According to DFT-PBEsol, Ti in bcc Mo at the Σ = 3 symmetric tilt boundary, GB plane (111), rotation axis [1-10] (one solute atom per 0.69 nm²) (remark: only its sign in r2SCAN was checked against measurements) has a Rice-Wang change in the work of separation per solute atom (negative if embrittling) (solute at its most stable site on either fracture surface) of -0.24 eV.
At the DFT-r2SCAN level, W replacing Co at the Σ11 (113)[1-10] STGB in fluorite-structure CoSi2 (one solute atom per 0.94 nm²) (remark: not checked against measurements; the fracture surfaces are metastable; the host has moments that may be an artifact) shows a Rice-Wang change in the work of separation per solute atom (negative if embrittling) (solute left where the cleavage finds it) of 0.68 eV, a change in the work of separation per area (solute left where the cleavage finds it) of 0.12 J/m² and a free-surface segregation energy from a substitutional site in bulk CoSi2 (negative if bound) (solute left where the cleavage finds it) of -1.20 eV.